Computed values

1. V3Mo2Al (P4/mmm): DFT (LDA) density of states within about 0.4 eV of the Fermi level 0.913 states/eV per atom
2. Sr3ScRhO6 (R-3c), barium-on-strontium substitution (Ba_Sr), substitution level 1/12: DFT (r2SCAN) lattice constant a 9.729 Å, lattice constant c 11.06 Å, mean distance from the doped site to its 8 nearest neighbours 2.705 Å, change in volume per atom 1.194 %